ordered Hf<sub>0.25</sub>Zr<sub>0.75</sub>O<sub>2</sub> (Immm); r²SCAN+D3(BJ); volume 12.7 Å³/atom
BiNbC2 (R3m); r²SCAN+rVV10; volume 19.3 Å³/atom
NaBiTi2O6 (P4/mmm); DFT (PBE); volume 11.9 Å³/atom
Ga<sub>2</sub>InN<sub>3</sub> (Cm), (100) plane strained biaxially by -1%; PET-OMAD-S+D3(BJ) (machine-learned potential); volume 12.3 Å³/atom